formula & case & functional & remark & result \\
\hline
gas-phase dissociation AlMe(AsH3) → Al(AsH3) + CH3 & - & r²SCAN-D4//ωB97X-D3(BJ) & not checked against measurements & bond dissociation energy D_0 2.58 eV \\
fluorine interstitial (F_i) in a-In-Ga-Zn-O with In:Ga:Zn = 4:1:1 & at a site where it rests at charge -1 as a fluoride ion, with F bonded to Zn at 2.00 Å, Ga at 2.04 Å, Fermi level at the conduction band minimum, against ½F2 & r2SCAN & a learned potential made the glass; not checked against measurements; one site in one model & energy of formation for charge state -1 -2.90 eV \\
a-InGaO (In:Ga = 2:1) & In atom (bonded to 5 O; to 6 O without the defect; 3.30 Å from the defect) at interstitial H (charge +1; as a hydroxyl; nearest metals Ga at 2.3 Å, Ga at 2.5 Å, In at 2.7 Å, In at 3.1 Å and In at 3.3 Å) & r2SCAN & not checked against measurements; a learned potential made the glass; includes a lasting rearrangement of the glass; without the cell's charged background, about 0.2 eV higher per unit of positive charge; with the core hole its sign may differ & initial-state indium 1s core-electron binding energy minus its mean value in the film without defects -0.04 eV; initial-state chemical shift of the In 1s XPS binding energy from the same atom's defect-free value 0.07 eV \\
bare Si(100)-p(2×2), buckled-dimer reconstruction & reaction SiMe3(NMe2) → SiMe3* + NMe2* (dissociative adsorption), 1.18 nm² cell & rev-vdW-DF2//r²SCAN+rVV10 & r2SCAN+rVV10 missed its lab check on barriers & ΔE‡ (from the adsorbed state) 0.78 eV; apparent barrier referenced to separated reactants -0.76 eV; activation energy for the back reaction 1.58 eV \\
a-InGaZnO (In:Ga:Zn = 1:4:1) & O atom (neighbours Ga at 1.87 Å (which has 4 O), Ga at 1.87 Å (4 O), Ga at 2.00 Å (4 O); 4.96 Å from the defect) at an O vacancy holding one H (charge 0; as H on metal; the missing O was bonded to 1 In, 2 Ga and 1 Zn; nearest metals Ga at 1.8 Å, Zn at 2.1 Å, In at 2.3 Å, Ga at 2.5 Å and Ga at 3.5 Å) & HSE06 on r²SCAN geometries & not checked against measurements; a learned potential made the glass; it may ionize in a larger cell; this form is never the stable one in HSE06 & ¹⁷O a$_{iso}$ -140 MHz; smallest-magnitude principal value of the ¹⁷O hyperfine tensor -132 MHz; ¹⁷O HFC tensor principal value of intermediate magnitude -133 MHz; largest-magnitude ¹⁷O A-tensor principal component -154 MHz \\
removal of CO from gaseous MnCl(CO)$_{4}$ to leave MnCl(CO)$_{3}$ & - & r²SCAN-D4//ωB97X-D3(BJ) & not checked against measurements & bond dissociation energy D_0 1.11 eV \\
γ-ZrNiH$_{3}$ & r2SCAN structure, axes a < c < b & HSE06 & - & average Fermi velocity 6.18 ×10⁵ m/s \\
Ir(111)-(2×2) with 0.25 ML of O in fcc sites & F atom (bonded to C; one of 2 alike) of intact adsorbed CF2, coverage 0.98 per nm² & r²SCAN+rVV10 & at best metastable, as a reacted form is lower & bond length d(F-C) 1.31 angstrom; z − z(top heavy atom of the adsorbate-free surface) 1.6 angstrom \\
gas-phase dissociation SiH(OMe)2 → SiH(OMe) + OCH3 & - & CCSD(T)//ωB97X-D3(BJ) & not checked against measurements & bond dissociation energy D_0 3.33 eV \\
aqueous [Ta(C2O4)(OH)3(H2O)] & distorted octahedral, singlet, ligand bound by 2 carboxyl O; ligand, in any protonation state: oxalate & B3LYP-D4/C-PCM with no outer waters & - & Ta–O(carboxy) bond length, shortest 2.080 angstrom; max r(Ta–O) for bound carboxyl O 2.091 angstrom; shortest Ta–O(hydroxide) distance 1.894 angstrom; maximum Ta–OH bond distance 1.900 angstrom; Ta–OH₂ distance 2.284 angstrom \\
interstitial O at the Al$_{3}$Sc(111)/Ta-terminated WC-type TaN(0001) interface & one solute atom per 0.87 nm², matched at 1:4 surface cells, rotated by 0°, TaN strained by -1.6% and -1.6% & PBEsol & the same calculation in r2SCAN missed its lab check; an idealized interface, with no sites tried inside the TaN; the conductor would break within itself first & Δ(2γ_int) per solute atom in the Rice-Wang model, solute on the Al$_{3}$Sc fracture surface (negative = embrittling) -1.45 eV \\
C–O bond scission in CO* to give C* + O* on the Ru(10-15) surface precovered with 8.9 CO/nm² & 1.35 nm² cell & RPBE//rev-vdW-DF2 & the layer rearranges into a higher form than its reference, and a lower one may exist; the search may have missed a lower arrangement of the layer & activation energy from the adsorbed reactant 1.15 eV; reverse activation barrier from the separately adsorbed products 1.14 eV; E$_{TS}$(covered) − E$_{TS}$(clean), both relative to the gas phase 1.09 eV \\